Simulation summary

Formula & Space group & Case & Method & Adsorption energy of N by BEEF-vdW [eV] & Adsorption energy of O by BEEF-vdW [eV] & Adsorption energy of N less that of O by BEEF-vdW [eV] \\
\hline
Fe2RuRh & Fm-3m & (110) surface, slab: large & BEEF-vdW, on RPBE's structures & -0.76 & -0.65 & -0.11 \\